ordered TiSe1.5S1.5(1 0 0) surface (space group Pm) | r²SCAN | specific surface energy 0.09 J m⁻²